Calculated properties

At the RPBE ΔSCF on r2SCAN+rVV10 geometries level, a C atom (in C8H10O2Ru; bonded to 2 H, C and Ru; one of 2 alike) of the adsorbed product of the step Ru(dmbd)(CO)3 → Ru(dmbd)(CO)2* + CO* (dmbd = 2,3-dimethylbutadiene) on pristine molybdenum (110) substrate (coverage 0.89 × 10¹⁴ cm⁻²) (remark: its lab check passed, but had no case like this; the product may have lower forms) shows a C 1s core-level binding energy relative to E$_F$ (calibrated against one experimental peak) of 283.65 eV.
At the r2SCAN ΔSCF on r2SCAN+rVV10 geometries level, a C atom (in C11H13Hf; bonded to 3 H and Hf) of the adsorbed product of the step O-H* + HfCp2Me2 → O-Hf(C5H5)2Me* + CH4 on α-cristobalite SiO$_2$(101) surface with 4.9 single silanol groups per nm² (coverage 0.61 × 10¹⁴ cm⁻²) (remark: its lab check passed, but had no case like this; the product may have lower forms) shows a C 1s core ionization energy (relative to the vacuum level of the surface with no adsorbate, calibrated using one experimental peak) of 288.84 eV.
According to PBEsol ΔSCF on r2SCAN+rVV10 geometries, a C atom (bonded to H, N and 2 C; one of 2 alike) of intact adsorbed SiH3(NiPr2) on bare TiN(100) surface (coverage 0.86 × 10¹⁴ cm⁻²) (remark: its lab check passed, but had no case like this; the hole is probably overscreened in this small cell) has a C 1s core-level binding energy relative to E$_F$ (calibrated against one experimental peak) of 286.66 eV.
According to r2SCAN ΔSCF on r2SCAN+rVV10 geometries, a C atom (bonded to H, N and C; one of 2 alike) of intact adsorbed pyridine on Ir(111), with a quarter layer of O in fcc hollows (2×2) (coverage 0.98 per nm²) (remark: its lab check passed, but had no case like this; at best metastable, as a reacted form is lower) has a C 1s core-level binding energy relative to E$_F$ (calibrated against one experimental peak) of 284.91 eV.
According to r2SCAN ΔSCF on r2SCAN+rVV10 geometries, a C atom (in C13H17HfO; bonded to 3 H and C; C-C 1.47 Å) of reacted Hf(MeCp)2Me(OMe) (split into C13H17HfO (on Ru) and CH3 (on Ru)) on pristine ruthenium (0001) substrate (coverage 0.63 × 10¹⁴ cm⁻²) (remark: its lab check passed, but had no case like this; other products may be lower) has a C 1s core-level binding energy relative to E$_F$ (calibrated against one experimental peak) of 284.75 eV.
According to r2SCAN ΔSCF on r2SCAN+rVV10 geometries, a C atom (in C2HF3O2; bonded to 2 O and C, and to Si of the surface) of reacted CF3COOH (inserted into a surface Si-Si bond) on chlorine-passivated Si(100)-2×1 surface with a single Cl on every dimer atom (coverage 0.85 × 10¹⁴ cm⁻²) (remark: other products may be lower) has a C 1s core ionization energy (relative to the vacuum level of the surface with no adsorbate, calibrated using one experimental peak) of 293.08 eV.
At the RPBE ΔSCF on r2SCAN+rVV10 geometries level, a C atom (in C4F3; bonded to F and C, and to 3 W of the surface) of reacted hexafluorobutadiene (split into 3 × F (on W) and C4F3 (on W)) on pristine tungsten (110) substrate (coverage 0.88 × 10¹⁴ cm⁻²) (remark: its lab check passed, but had no case like this; other products may be lower) shows a C 1s core-level binding energy relative to E$_F$ (calibrated against one experimental peak) of 285.68 eV.
According to PBEsol ΔSCF on r2SCAN+rVV10 geometries, a C atom (bonded to 3 H and C; one of 2 alike) of intact adsorbed acetylacetone (enol) on HfO$_2$ (amorphous, 6.7 surface OH per nm²) (coverage 0.84 × 10¹⁴ cm⁻²) (remark: its lab check passed, but had no case like this; one small patch, and a learned potential made the glass) has a C 1s core ionization energy (relative to the vacuum level of the surface with no adsorbate, calibrated using one experimental peak) of 289.86 eV.
At the PBEsol ΔSCF on r2SCAN+rVV10 geometries level, a C atom (bonded to 2 H, O and C; one of 4 alike) of intact adsorbed Si(OEt)4 on pristine rhodium (111) substrate (coverage 1.01 × 10¹⁴ cm⁻²) (remark: its lab check passed, but had no case like this; the hole is probably overscreened in this small cell) shows a C 1s core-level binding energy relative to E$_F$ (calibrated against one experimental peak) of 286.52 eV.
According to HSE06 ΔSCF on r2SCAN+rVV10 geometries, a C atom (in C6H18N3Ti; bonded to 3 H and N; one of 6 alike) of the adsorbed product of the step O-H* + Ti(NMe2)4 → O-Ti(NMe2)3* + HNMe2 on hydroxylated anatase TiO$_2$(001) surface (4.7 terminal OH/nm²) (coverage 0.78 × 10¹⁴ cm⁻²) (remark: its lab check passed, but had no case like this; the real surface's full reconstruction is left out; the product may have lower forms) has a C 1s core ionization energy (relative to the vacuum level of the surface with no adsorbate, calibrated using one experimental peak) of 290.66 eV.
At the PBEsol ΔSCF on r2SCAN+rVV10 geometries level, a C atom (bonded to 3 H and C; C-C 1.49 Å; the lower in binding energy of 2 such; one of 2 alike) of gaseous pentamethylcyclopentadiene (C5Me5H) (isolated gas-phase molecule) shows a C 1s binding energy (referenced to the vacuum level, calibrated to one measured line) of 290.35 eV and a shift in C 1s core ionisation energy relative to carbon attached to 4 H in CH$_4$ gas of -0.49 eV.
At the HSE06 ΔSCF on r2SCAN+rVV10 geometries level, a C atom (in CH3Al; bonded to 3 H and Al) of the adsorbed product of the step O-H* + O-AlMe2* → (O)2AlMe* + CH4 (earlier: AlMe3 monomer binds at O-H and loses Me as CH4) on InGaZnO$_4$ (amorphous, 6.9 surface OH per nm²) (coverage 0.86 × 10¹⁴ cm⁻²) (remark: its lab check passed, but had no case like this; one small patch, and a learned potential made the glass; the surface is metastable, as it has a lower form; the product may have lower forms) shows a C 1s core ionization energy (relative to the vacuum level of the surface with no adsorbate, calibrated using one experimental peak) of 287.92 eV.
At the RPBE ΔSCF on r2SCAN+rVV10 geometries level, a C atom (bonded to 2 H, and to 2 Ru and Al of the surface) of intact adsorbed CH2 on bare RuAl(110) surface (coverage 1.00 × 10¹⁴ cm⁻²) (remark: its lab check passed, but had no case like this) shows a C 1s core-level binding energy relative to E$_F$ (calibrated against one experimental peak) of 283.19 eV.
At the PBEsol ΔSCF on r2SCAN+rVV10 geometries level, a C atom (bonded to 3 H and Al) of intact adsorbed AlMe2Cl on bare AlN(10$\bar{1}$0) surface (coverage 1.08 × 10¹⁴ cm⁻²) (remark: its lab check passed, but had no case like this; at best metastable, as a reacted form is lower) shows a C 1s core ionization energy (relative to the vacuum level of the surface with no adsorbate, calibrated using one experimental peak) of 288.81 eV.
According to r2SCAN ΔSCF on r2SCAN+rVV10 geometries, a C atom (bonded to 3 H and N; one of 2 alike) of intact adsorbed SiMe3(NMe2) on bare MgO(100) surface (coverage 0.71 × 10¹⁴ cm⁻²) (remark: its lab check passed, but had no case like this) has a C 1s core ionization energy (relative to the vacuum level of the surface with no adsorbate, calibrated using one experimental peak) of 290.60 eV.
According to r2SCAN ΔSCF on r2SCAN+rVV10 geometries, a C atom (bonded to 2 F and C; one of 2 alike) of gaseous tetrafluoroethylene (C2F4) (isolated molecule) has a C 1s binding energy (referenced to the vacuum level, calibrated to one measured line) of 296.37 eV, a shift in C 1s core ionisation energy relative to carbon attached to 4 H in CH$_4$ gas of 5.53 eV, a C 1s CLS in the initial-state approximation, relative to C bonded to 4 H in an isolated CH$_4$ molecule of 5.85 eV and a final-state contribution to the C 1s core-level shift relative to C bonded to 4 H in gas-phase CH$_4$ of -0.32 eV.